DFT results

Compound	Symmetry	Case	Theory	Remark	Result	expt.
SnSi7	No. 215	-	MACE-MPA-0 (machine-learned potential)	-	shear modulus (Hill average) 39.58 GPa; Young's modulus (Hill average) 102.2 GPa; energy of mixing from Si and Sn in the Fd-3m structure 78.42 meV/atom; Poisson's ratio (Hill average) 0.290; Vickers hardness (empirical estimate) 5.977 GPa; longitudinal speed of sound in a polycrystal 6.746 km/s	-
CoAl5	No. 10	-	DFT-PBEsol	-	shortest distance between two atoms 2.532 Å	-
Pb2ZrTiO6	No. 123	-	SevenNet-l3i5 (machine-learned potential)	-	bulk modulus 163 GPa	PbZr0.5Ti0.5O3 (alloy): bulk modulus 76 GPa (ceramic, sample possibly porous)
RuNiGeSi	P21	(001) surface, 14.1 Å film	DFT-PBEsol	-	surface energy 1.9 J/m²	-
WGeSi	No. 107	antimony on the silicon site (Sb(Si)), substitution level 1/9	DFT (r2SCAN)	doubtful: it includes the strain energy of another functional's geometry	substitution energy 2.3 eV	-
InAl2N2P	No. 156	carbon on the nitrogen site (C(N)) (next to 1 Al), substitution level 1/8	DFT-PBEsol	-	density of states within about 0.4 eV of the Fermi level 0.092 states/eV per atom	-
Ti2AlC MAX phase	P63/mmc	neutral C vacancy, 32-atom cell	DFT-PBEsol	-	mean outward shift of the defect site's first shell of neighbours 0.061 Å; largest shift of a host atom 0.061 Å	-
epsilon-GaSe	-	freestanding sheet, number of layers: 3	PBE+D3(BJ)	-	mean distance to the nearest neighbour 2.468 Å; height between the outermost atoms 20.71 Å; mean spacing of the layers 7.944 Å	-
Ni3Cu	No. 139	-	SevenNet-l3i5 (machine-learned potential)	-	energy of formation 0.0 eV per atom	-
Ta2NbSi6(001) surface	No. 21	13.1 Å slab	DFT-PBE	doubtful: it includes the strain energy of another functional's geometry	surface energy 2.4 J/m²	-
Zn2STe(11-20) surface	No. 156	4.0 Å slab	PET-OMAD-S (machine-learned potential)	-	surface energy 0.2 J/m²	-
Bi2Br5Cl	-	freestanding sheet	LAK	doubtful: the cell and its end members may not have kept one structure	energy of mixing from BiBr3 and BiCl3 as such sheets 0.218 meV/atom	-